compound & symmetry & system & method & remark & result \\
\hline
h-boron nitride & P6$_{3}$/mmc, No. 194 & fluorine at an interstitial site & r2SCAN+rVV10 & - & Bader charge on F for defect charge state q = -1 -0.87 e \\
interstitial F in a stack of amorphous HfO2 between Ru(0001) electrodes & - & 2.7 Å inside the electrode from interface 1, 10.5×10¹³ per cm² & LAK & one site in one model & Bader effective charge of the F atom (negative = electrons gained) -0.76 e \\
magnesium monoxide & - & fluorine at an interstitial site & r²SCAN & the guest may have taken a host atom's site & Bader charge on F for defect charge state q = +1 -0.96 e \\
F_N in the TiN(001)–m-HfO$_{2}$(010)–TiN(001) capacitor stack & - & in the electrode's outer plane at interface 1, at a site bonded to 5 Ti, 9.4×10¹³ per cm² & LAK & one site in one model & Bader effective charge of the F atom (negative = electrons gained) -0.88 e \\
diarsenic triselenide & C2/m, No. 12 & fluorine at an interstitial site & r2SCAN+rVV10 & - & Bader charge on F for defect charge state q = +1 -0.73 e; Bader charge on F for defect charge state q = -1 -0.75 e \\
AlSb & F-43m & interstitial F & r2SCAN+rVV10 & - & Bader charge on F for defect charge state q = +1 -0.91 e; Bader charge on F for defect charge state q = -1 -1.00 e \\
3R-MoS2 & R3m & F on S's site, on the 3a site with 3 Mo neighbours at a mean 2.40 Å & r2SCAN+rVV10 & - & Bader charge on F for defect charge state q = +1 -0.70 e; Bader charge on F for defect charge state q = 0 -0.72 e \\
alpha-dibismuth tritelluride & - & fluorine substitutional on tellurium, on the 3a site with 6 Bi neighbours at a mean 3.27 Å & r2SCAN+rVV10 & - & Bader charge on F for defect charge state q = +1 -0.81 e; Bader charge on F for defect charge state q = -1 -0.82 e \\